HSE03 predicts that tetragonal NbTi$_{4}$N$_{4}$(100) in I4/m (6.7 Å thick) has a calculated bandgap of 0.00 eV.
r²SCAN gives tetragonal Rh$_{2}$YB$_{2}$C(100) in I4/mmm (7.5 Å thick) a calculated bandgap of 0.00 eV.